crystal	space group	system	theory	D(E) averaged from about 0.4 eV below to about 0.4 eV above E_F [states/eV per atom]
Sr3MgAl8	R3m, rhombohedral	neutral vacancy on the Mg sublattice, calculated in a cell of 48 atoms	LDA	0.546